crystal & case & functional & remark & result \\
\hline
the reaction Ru(cymene)* → Ru* + cymene* on Ru(10-11) & cymene: p-cymene & harmonic transition-state theory on rev-vdW-DF2 & this method missed its lab check on barriers; the path may rise further; only an estimate, as no saddle converged & log10 of the forward rate constant in s⁻¹ (200 °C) 1.8; log10 of the forward rate constant in s⁻¹ (300 °C) 3.8; log10 of the forward rate constant in s⁻¹ (400 °C) 5.2; log10 of the backward rate constant in s⁻¹ (300 °C, per site at unit coverages) 0.9 \\
ligand dissociation MoO$_2$(acac)* → acac* + MoO$_2$* on the (110) facet of Mo & acac: acetylacetonate & harmonic transition-state theory on optB88-vdW//rev-vdW-DF2 & the same calculation in rev-vdW-DF2 missed its lab check on barriers; the barrier may be too low, as DFT didn't follow the whole path; an earlier saddle may be higher & log10 of the forward rate constant in s⁻¹ (200 °C) 7.4; log10 of the forward rate constant in s⁻¹ (300 °C) 8.6; log10 of the forward rate constant in s⁻¹ (400 °C) 9.5; log10 of the backward rate constant in s⁻¹ (300 °C, per site at unit coverages) 3.9 \\
decomposition of surface-bound CH$_3$CH$_2$CH$_2$CH$_2$ to surface-bound CH$_3$CH$_2$CHCH$_2$ and hydrogen adatom on Rh(211) & - & harmonic transition-state theory on RPBE//rev-vdW-DF2 & - & log10 of the forward rate constant in s⁻¹ (200 °C) 11.5; log10 of the forward rate constant in s⁻¹ (300 °C) 11.7; log10 of the forward rate constant in s⁻¹ (400 °C) 11.9; log10 of the backward rate constant in s⁻¹ (300 °C, per site at unit coverages) 8.1 \\
reaction cyclo[CCHCHCHCHCH]* → CHCHCHCHCHC* on Si-terminated tetragonal MoSi2(112) & - & harmonic transition-state theory on RPBE//rev-vdW-DF2 & the surface itself rearranges; a much lower path may exist & log10 of the forward rate constant in s⁻¹ (200 °C) -17.2; log10 of the forward rate constant in s⁻¹ (300 °C) -12.1; log10 of the forward rate constant in s⁻¹ (400 °C) -8.4; log10 of the backward rate constant in s⁻¹ (300 °C) -0.8 \\